Simulation summary

Crystal & System & Functional & Remark & Si-Si distance in the transition state (breaking bond) [Å] & Magnitude of the transition state's imaginary frequency (rigid slab) [cm-1] & Net Bader charge on the adsorbate in the transition state [e] & Zero-point correction to the forward barrier [eV] \\
\hline
dissociation of adsorbed Si$_3$H$_8$ into adsorbed SiH$_3$SiH$_2$ and SiH$_3$ on the Ni/Si-terminated NiSi(111) surface bearing 1.7 CH$_2$CHCH$_2$ per nm² & slab area 1.16 × 10⁻¹⁴ cm² per cell & rev-vdW-DF2 & getting through the layer probably has a higher barrier; the saddle is mainly another motion than the bond's breaking & 2.38 & 190 & -0.14 & -0.04 \\